We ran r2SCAN meta-GGA on Mg2In [P-62m, No. 189] and found that its density is 4.00 g/cm³, its energy above competing phases is -7 meV/atom, its cohesive energy is 2.07 eV/atom and its states at Fermi level is 0.32 per eV per atom.
We ran HSE06 with spin-orbit coupling where it matters, over all directions on LiCu2Si3P3S3 [P31m, No. 157] (carriers: electrons) and found that its mean electron effective mass is 0.33 electron masses.
When La2PbSe [P4/mmm] is calculated with r2SCAN+rVV10, the computed band gap is 0.00 eV.
When Mg7AlTi16O32 [P-43m] is calculated with r2SCAN meta-GGA, the shear modulus is 72 GPa and the Young's modulus is 191 GPa.
We ran r2SCAN meta-GGA on Ca2OBr2 [P21/m] and found that its electrons' distance to the next band at their edge is 0.11 eV, its holes' least distance to the next band, among the states near their edge is 0.09 eV, its hole mass in the lightest direction is 1.39 mₑ, its distance from the holes' edge to the other spin's is 0.00 eV and its holes' distance to the next band at their edge is 0.30 eV.
When CuBe2BS4 [Pmn21] is calculated with r2SCAN+rVV10, the formation energy is -0.85 eV per atom.
When BaIr2B2 [Fddd, No. 70] is calculated with r2SCAN meta-GGA, the computed band gap is 0.00 eV.
When Al2Te3 [Cmc21] (gap: HSE06, wavelength: 589, thickness: 500) is calculated with r2SCAN with independent particles and HSE06's gap, where absorption reaches 1 per μm (remark: 1.42 eV above the gap), the photon energy at which absorption reaches 1 per μm is 2.13 eV.
We ran r2SCAN meta-GGA on K2Ba5Sb3As [Cmcm] and found that its net magnetic moment is 0.00 μB per atom.
When Ba3BiN [R-3m] is calculated with r2SCAN+rVV10, the formation energy is -1.08 eV per atom.
We ran r2SCAN meta-GGA on ScTiN2 [R-3m, No. 166] and found that its volume is 10.3 Å³ per atom.
We ran r2SCAN meta-GGA on SrLaCeN3 [P3m1, No. 156] and found that its net magnetic moment is 0.00 μB per atom.
When Hf2B2N [R-3m, No. 166] is calculated with r2SCAN meta-GGA, the formation energy is -1.39 eV per atom.
When Ir2AlSb3Te2 [Pc] is calculated with r2SCAN meta-GGA, the density is 8.63 g/cm³, the energy above competing phases is 89 meV/atom and the cohesive energy is 4.18 eV/atom.
When a (010)-oriented surface of Gd2Mn2Ni5Cu3 [Cmcm, No. 63] is calculated with r2SCAN meta-GGA, the surface energy is 1.70 J/m².
We ran r2SCAN+U on vanadium oxyhydroxide [Pc, No. 7] and found that its computed least direct gap is 1.09 eV.
We ran HSE06 hybrid DFT on (NO)(B2F7) [P21, No. 4] and found that its computed least direct gap is 5.08 eV.
When Al2CrO6 [P42/mnm] is calculated with r2SCAN meta-GGA, the computed band gap is 0.00 eV.
When PtTiO4 [P21/m, No. 11] is calculated with r2SCAN meta-GGA, the shear modulus is 62 GPa and the Young's modulus is 161 GPa.
When rock-salt magnesium sulfide [Fm-3m, No. 225] (wavelength: 193) is calculated with HSE06 with independent particles, the absorption coefficient at 193 nm on HSE06's bands is 76.11 per μm, the electronic permittivity by independent particles on HSE06's bands is 4.92 and the Abbe number on HSE06's bands is 26.3. When it is measured, the electronic permittivity is 5.11 (rock-salt).
When silicon disulfide [P-4m2, No. 115] (bands: hse06, direction: fastest, kelvin: 300, field: 100, length: 50) is calculated with ensemble Monte Carlo (on r2SCAN's valleys corrected by HSE06), the electron mobility along the field by Monte Carlo is 250 cm²/(V s).
When Ca3Ta2Nb4O12 [Pmc21] is calculated with r2SCAN meta-GGA, the net magnetic moment is 0.00 μB per atom.
When BiTaO4 [C2/c] is calculated with HSE06 hybrid DFT, the net magnetic moment is 0.00 μB per atom.
When Fe3Co2Al [P-3m1, No. 164] is calculated with r2SCAN meta-GGA, the shear modulus is 99 GPa and the Young's modulus is 252 GPa.
We ran r2SCAN meta-GGA on Tm2NiSn6 [Cmmm, No. 65] and found that its spin polarisation of the current, negative for the minority spin is 0.00 %, its lowest plasma frequency of any direction is 2.76 eV, its highest plasma frequency of any direction is 5.58 eV, its resistivity times mean free path is 19.3 10⁻¹⁶ Ω m², its resistivity times mean free path, along the best axis is 13.4 10⁻¹⁶ Ω m² and its resistivity times mean free path, along the worst axis is 45.8 10⁻¹⁶ Ω m².
When KTP-type potassium germanyl phosphate is calculated with GW (G0W0@r2SCAN), the computed band gap is 6.96 eV.
When Sr2AlVO6 [Fm-3m, No. 225] is calculated with HSE06 hybrid DFT, the computed least direct gap is 2.69 eV and the computed band gap with spin-orbit coupling is 2.58 eV.
We ran r2SCAN meta-GGA on Cu5ZnSi [P4/mmm, No. 123] and found that its formation energy is -0.01 eV per atom.
When Ni2IrSn4 [R-3m] (spin-orbit: if heavy) is calculated with the bands' velocities (r2SCAN, with PBEsol's spin-orbit correction), the plasma energy in r2SCAN, with any correction for spin-orbit coupling is 5.47 eV.
We ran r2SCAN, from the Fermi surface on YZr3N4 [Pm-3m, No. 221] and found that its mean plasma frequency is 7.27 eV.
We ran r2SCAN, static, by perturbation theory on Be2(BO3)(OH)·H2O [P1, No. 1] and found that its powder-averaged static d is 0.65 pm/V and its largest static d for like polarisations is 1.30 pm/V.
When a (331)-oriented surface of PdGa2 [Fm-3m, No. 225] is calculated with r2SCAN meta-GGA, the work function is 4.51 eV.